Simulation summary

* Mo2Ru4CuAl intermetallic in R-3m, no. 166: HSE06 mean atomic volume 13.7 Å3/atom
* MoNb2Al9 intermetallic in Fmmm, no. 69: r2SCAN mean atomic volume 15.5 Å3/atom
* Mg2KBO3Br2 in R32, no. 155: MS1 mean atomic volume 23.5 Å3/atom
* Al3NiRhIrZr3 in P-6, no. 174: PBEsol mean atomic volume 16.5 Å3/atom
* Cd3HgTe4 in R3m: LDA mean atomic volume 33.6 Å3/atom
* barium rhodium germanide BaRhGe3 in Fmm2, no. 42: HSE06 mean atomic volume 21.0 Å3/atom
* Mo3Ti3Ge2Si in P-62m, no. 189, uniaxial [0001] strain of +1%: LAK mean atomic volume 16.0 Å3/atom
* cobalt nickel silicide Co3NiSi8 in Pm-3m, no. 221: MS-B86bl mean atomic volume 12.7 Å3/atom